Simulation summary

reaction Al(CH3CH(CH2)CH3)(hfac)* → Al(hfac)* + CH3CH(CH2)CH3* on Al/Cu-terminated θ-CuAl2(101), hfac: hexafluoroacetylacetonate
functional: rev-vdW-DF2
stretched Al-C bond length in the TS geometry (bond breaking): 2.61 Å
magnitude of the imaginary vibrational wavenumber at the saddle point, slab kept rigid: 71 cm⁻¹
net Bader charge of the adsorbate at the transition state: -1.17 e
ZPE correction to E_a,fwd: -0.03 eV